First-principles data

r²SCAN+rVV10 gives tetragonal Ba3InSe4Cl (I4/mcm) an average Bader charge of Ba of 1.49 e, an average Bader charge of In of 1.14 e, an average Bader charge of Se of -1.19 e and an average Bader charge of Cl of -0.84 e. r2SCAN meta-GGA predicts that monoclinic Y4RhSnGe4 (C2/m) has an average Bader charge of Y of 1.60 e, an average Bader charge of Rh of -1.01 e, an average Bader charge of Sn of -0.63 e and an average Bader charge of Ge of -1.19 e. r2SCAN meta-GGA predicts that tetragonal La4NbN5 (I4) has an average Bader charge of La of 1.63 e, an average Bader charge of Nb of 2.19 e and an average Bader charge of N of -1.74 e. r2SCAN meta-GGA gives tetragonal NpAm4O10 (I4/mmm) an average Bader charge of Np of 2.63 e, an average Bader charge of Am of 2.33 e and an average Bader charge of O of -1.19 e. r²SCAN+U gives cubic BaSrNbWO6 (F-43m) an average Bader charge of Ba of 1.57 e, an average Bader charge of Sr of 1.65 e, an average Bader charge of Nb of 2.76 e, an average Bader charge of W of 2.15 e and an average Bader charge of O of -1.36 e. r2SCAN meta-GGA predicts that tetragonal Sr2CaWO6 has an average Bader charge of Sr of 1.64 e, an average Bader charge of Ca of 1.56 e, an average Bader charge of W of 3.15 e and an average Bader charge of O of -1.33 e. r2SCAN meta-GGA predicts that Ba12InSi5 (Immm) has an average Bader charge of Ba of 0.97 e, an average Bader charge of In of -2.08 e and an average Bader charge of Si of -1.73 e. r2SCAN meta-GGA gives hexagonal Sc3Ti4 (P63/m) an average Bader charge of Sc of 1.04 e and an average Bader charge of Ti of -0.78 e. r2SCAN meta-GGA predicts that monoclinic La2PtSi2 (C2/m) has an average Bader charge of La of 1.39 e, an average Bader charge of Pt of -1.77 e and an average Bader charge of Si of -0.51 e. r²SCAN+rVV10 gives tetragonal BaPd2Sb2 (I4/mmm) an average Bader charge of Ba of 1.30 e, an average Bader charge of Pd of -0.57 e and an average Bader charge of Sb of -0.08 e. r²SCAN+rVV10 predicts that monoclinic NH4Gd(C2O4)2·H2O (P2/c) has an average Bader charge of N of -1.18 e, an average Bader charge of H of 0.55 e, an average Bader charge of Gd of 2.28 e, an average Bader charge of C of 1.75 e and an average Bader charge of O of -1.27 e. r²SCAN+rVV10 predicts that monoclinic In2(C2O4)3·6H2O (P21/c) has an average Bader charge of In of 2.08 e, an average Bader charge of H of 0.65 e, an average Bader charge of C of 1.76 e and an average Bader charge of O of -1.25 e.